Calculated properties

reaction of the HF$_{2}$⁻ anion with SiF$_{3}$–NHBH$_{2}$ (model compound for SiBN) that cleaves the Si–N linkage in water, explicit solvation by 3 further H2O, 1 mol dm⁻³ etchant, by an associative mechanism by ωB97M-V/C-PCM//B3LYP-D4 (remark: this method missed its lab check; ωB97M-V's Si-N barriers are far below those from measured etch rates) => overall free-energy barrier ΔG‡ (25 °C, largest climb from the reactants or any earlier minimum) 54.4 kJ/mol, log₁₀(k$_{TST}$/s⁻¹) per bond (25 °C, [etchant] = 1 M) 3.3